Crystal; System; Functional; Remark; Initial-state gallium 1s core-electron binding energy minus its mean value in the film without defects [eV]; ΔE_B(Ga 1s, initial state) with respect to the same site in the defect-free cell [eV]
am-Ga₂O₃; "Ga atom (bonded to 4 O; 3.32 Å from the defect) at an O vacancy holding one H (charge -1; as H on metal; the missing O was bonded to 3 Ga; nearest metals Ga at 1.9 Å, Ga at 1.9 Å, Ga at 2.0 Å, Ga at 2.6 Å and Ga at 3.2 Å)"; r2SCAN; "not checked against measurements; a learned potential made the glass; metals trap two of the electrons; without the cell's charged background, about 0.2 eV higher per unit of positive charge; with the core hole its sign may differ"; -0.26; -0.48
amorphous oxide of Ga and Zn in the atomic ratio 1:2; "Ga atom (bonded to 4 O; 2.92 Å from the defect) at interstitial H (charge +1; as a hydroxyl; nearest metals Zn at 2.4 Å, Ga at 2.4 Å, Zn at 2.5 Å, Zn at 2.7 Å and Ga at 2.9 Å)"; r2SCAN; "not checked against measurements; a learned potential made the glass; without the cell's charged background, about 0.2 eV higher per unit of positive charge; with the core hole its sign may differ"; -0.37; 0.18
amorphous oxide of Ga and Zn in the atomic ratio 5:1; "Ga atom (bonded to 4 O; 3.17 Å from the defect) at an O vacancy holding two H (charge +2; as one H on metal and a hydroxyl; the missing O was bonded to 3 Ga; nearest metals Ga at 1.9 Å, Ga at 2.0 Å, Ga at 2.1 Å, Zn at 3.0 Å and Ga at 3.1 Å)"; r2SCAN; "not checked against measurements; a learned potential made the glass; without the cell's charged background, about 0.2 eV higher per unit of positive charge; with the core hole its sign may differ"; -0.06; 0.13
amorphous oxide of In and Ga in the atomic ratio 2:1; "Ga atom (bonded to 4 O; to 5 O without the defect; 2.15 Å from the defect) at an O vacancy (charge +2; the missing O was bonded to 2 In and 2 Ga; nearest metals In at 2.1 Å, Ga at 2.2 Å, In at 2.2 Å, Ga at 2.5 Å and Ga at 3.7 Å)"; r2SCAN; "not checked against measurements; a learned potential made the glass; without the cell's charged background, about 0.2 eV higher per unit of positive charge; with the core hole its sign may differ"; 0.23; 0.44
amorphous oxide with a metal composition of In:Ga:Zn = 1:4:1; "Ga atom (bonded to 4 O; 3.55 Å from the defect) at an O vacancy (charge 0; the missing O was bonded to 1 In and 2 Ga; nearest metals Ga at 1.3 Å, In at 1.9 Å, Ga at 2.0 Å, Zn at 3.3 Å and Ga at 3.4 Å)"; r2SCAN; "not checked against measurements; a learned potential made the glass; with the core hole its sign may differ"; -0.09; -0.05
amorphous In-Ga-Zn oxide (In:Ga:Zn = 1:2:1); "Ga atom (bonded to 5 O; 2.35 Å from the defect) at interstitial H (charge +1; as a hydroxyl; nearest metals Ga at 2.3 Å, Ga at 2.4 Å, In at 2.8 Å, Ga at 2.9 Å and In at 3.0 Å)"; r2SCAN; "not checked against measurements; a learned potential made the glass; includes a lasting rearrangement of the glass; without the cell's charged background, about 0.2 eV higher per unit of positive charge; with the core hole its sign may differ"; 0.15; 0.22
amorphous oxide of In and Ga in the atomic ratio 1:5; "Ga atom (with a share of the trapped electrons; neighbours O at 1.85, 1.89 and 1.95 Å; nearest metal In at 2.53 Å; 4.82 Å from the defect) at interstitial H (charge -1; as a hydroxyl; nearest metals Ga at 2.2 Å, Ga at 2.4 Å, In at 2.7 Å, In at 3.0 Å and Ga at 3.2 Å)"; r2SCAN; "not checked against measurements; a learned potential made the glass; metals trap two of the electrons, and in HSE06 such forms are almost never as stable as charge +1; includes a lasting rearrangement of the glass; without the cell's charged background, about 0.2 eV higher per unit of positive charge; with the core hole its sign may differ"; 0.13; 0.12
amorphous oxide with a metal composition of In:Ga:Zn = 5:1:3; "Ga atom (neighbours O at 1.84, 1.89, 1.93 and 2.20 Å; H at 1.63 Å; nearest metal Zn at 2.89 Å; 1.63 Å from the defect) at an O vacancy holding two H (charge 0; as two H on metals; the missing O was bonded to 2 In, 1 Ga and 1 Zn; nearest metals Zn at 2.1 Å, Ga at 2.1 Å, In at 2.2 Å, In at 2.3 Å and In at 3.4 Å)"; r2SCAN; "not checked against measurements; a learned potential made the glass; with the core hole its sign may differ"; -0.11; -0.03
amorphous oxide of Ga and Zn in the atomic ratio 2:1; "Ga atom (bonded to 4 O; 2.94 Å from the defect) at an O vacancy holding one H (charge +1; as H on metal; the missing O was bonded to 3 Ga; nearest metals Ga at 1.8 Å, Ga at 1.9 Å, Ga at 2.9 Å, Ga at 3.5 Å and Zn at 3.5 Å)"; r2SCAN; "not checked against measurements; a learned potential made the glass; without the cell's charged background, about 0.2 eV higher per unit of positive charge; with the core hole its sign may differ"; 0.01; 0.41
amorphous Ga-Zn oxide (Ga:Zn = 1:1); "Ga atom (bonded to 4 O; 3.19 Å from the defect) at interstitial H (charge -1; as H on metal; nearest metals Zn at 1.7 Å, Ga at 1.8 Å, Zn at 3.1 Å, Zn at 3.2 Å and Ga at 3.2 Å)"; r2SCAN; "not checked against measurements; a learned potential made the glass; usually not the lowest form at this charge; without the cell's charged background, about 0.2 eV higher per unit of positive charge; with the core hole its sign may differ"; -0.25; -0.22
amorphous In-Ga-Zn oxide (In:Ga:Zn = 4:1:1); "Ga atom (bonded to 4 O; 3.88 Å from the defect) at interstitial H (charge -1; as a hydroxyl; nearest metals Zn at 2.4 Å, In at 2.6 Å, In at 2.7 Å, In at 3.0 Å and In at 3.3 Å)"; r2SCAN; "not checked against measurements; a learned potential made the glass; metals trap two of the electrons, and in HSE06 such forms are almost never as stable as charge +1; includes a lasting rearrangement of the glass; without the cell's charged background, about 0.2 eV higher per unit of positive charge; with the core hole its sign may differ"; 0.52; 0.16
amorphous oxide of In and Ga in the atomic ratio 3:1; "Ga atom (bonded to 4 O; 3.96 Å from the defect) at interstitial H (charge +1; as a hydroxyl; nearest metals In at 2.4 Å, In at 2.6 Å, In at 2.6 Å, In at 2.8 Å and In at 2.9 Å)"; r2SCAN; "not checked against measurements; a learned potential made the glass; without the cell's charged background, about 0.2 eV higher per unit of positive charge; with the core hole its sign may differ"; 0.41; 0.17
amorphous oxide with a metal composition of In:Ga:Zn = 1:3:6; "Ga atom (bonded to 4 O; to 5 O without the defect; 2.26 Å from the defect) at an O vacancy holding one H (charge +1; as H on metal; the missing O was bonded to 1 Ga and 3 Zn; nearest metals Zn at 1.6 Å, Ga at 2.3 Å, Zn at 2.5 Å, Ga at 3.0 Å and Zn at 3.2 Å)"; r2SCAN; "not checked against measurements; a learned potential made the glass; without the cell's charged background, about 0.2 eV higher per unit of positive charge; with the core hole its sign may differ"; 0.44; 0.29
amorphous oxide with a metal composition of In:Ga:Zn = 2:3:1; "Ga atom (bonded to 5 O; 3.55 Å from the defect) at an O vacancy (charge 0; the missing O was bonded to 2 In, 1 Ga and 1 Zn; nearest metals In at 1.9 Å, Ga at 2.2 Å, Zn at 2.4 Å, In at 2.8 Å and Ga at 3.5 Å)"; r2SCAN; "not checked against measurements; a learned potential made the glass; with the core hole its sign may differ"; -0.45; 0.17
amorphous oxide of Ga and Zn in the atomic ratio 1:5; "Ga atom (bonded to 4 O; 3.84 Å from the defect) at an O vacancy holding one H (charge -1; as H on metal; the missing O was bonded to 2 Ga and 1 Zn; nearest metals Ga at 1.4 Å, Ga at 1.6 Å, Zn at 1.7 Å, Zn at 3.2 Å and Zn at 3.3 Å)"; r2SCAN; "not checked against measurements; a learned potential made the glass; it may ionize in a larger cell; metals trap two of the electrons, and in HSE06 such forms are almost never as stable as charge +1; without the cell's charged background, about 0.2 eV higher per unit of positive charge; with the core hole its sign may differ"; 0.18; -0.06
amorphous In-Ga oxide (In:Ga = 1:2); "Ga atom (bonded to 4 O; to 5 O without the defect; 2.97 Å from the defect) at an O vacancy (charge +2; the missing O was bonded to 1 In and 2 Ga; nearest metals In at 2.1 Å, Ga at 2.2 Å, Ga at 2.4 Å, Ga at 3.0 Å and Ga at 3.7 Å)"; r2SCAN; "not checked against measurements; a learned potential made the glass; includes a lasting rearrangement of the glass; without the cell's charged background, about 0.2 eV higher per unit of positive charge; with the core hole its sign may differ"; 0.84; 0.73
amorphous oxide with a metal composition of In:Ga:Zn = 2:1:3; "Ga atom (bonded to 4 O; 2.97 Å from the defect) at an O vacancy holding one H (charge +1; as H on metal; the missing O was bonded to 2 In and 1 Ga; nearest metals In at 2.1 Å, In at 2.3 Å, Ga at 2.7 Å, Zn at 3.0 Å and Ga at 3.2 Å)"; r2SCAN; "not checked against measurements; a learned potential made the glass; includes a lasting rearrangement of the glass; without the cell's charged background, about 0.2 eV higher per unit of positive charge; with the core hole its sign may differ"; 0.14; 0.02
amorphous oxide with a metal composition of In:Ga:Zn = 3:1:1; "Ga atom (bonded to 4 O; 3.63 Å from the defect) at interstitial H (charge -1; as a hydroxyl; nearest metals Ga at 2.4 Å, Zn at 2.5 Å, In at 2.6 Å, In at 2.8 Å and In at 2.9 Å)"; r2SCAN; "not checked against measurements; a learned potential made the glass; it may ionize in a larger cell; metals trap two of the electrons, and in HSE06 such forms are almost never as stable as charge +1; includes a lasting rearrangement of the glass; without the cell's charged background, about 0.2 eV higher per unit of positive charge; with the core hole its sign may differ"; 0.13; 0.11
amorphous oxide with a metal composition of In:Ga:Zn = 2:1:1; "Ga atom (bonded to 4 O; 2.87 Å from the defect) at an O vacancy with one H 2.9 Å away (charge -1; as H on metal; the missing O was bonded to 2 In, 1 Ga and 1 Zn; the metals nearest to the vacant site are Ga at 1.6 Å, In at 1.9 Å, Zn at 2.3 Å, In at 2.3 Å and Zn at 3.0 Å)"; r2SCAN; "not checked against measurements; a learned potential made the glass; it may ionize in a larger cell; metals trap two of the electrons, and in HSE06 such forms are almost never as stable as charge +1; without the cell's charged background, about 0.2 eV higher per unit of positive charge; with the core hole its sign may differ"; 0.01; -0.06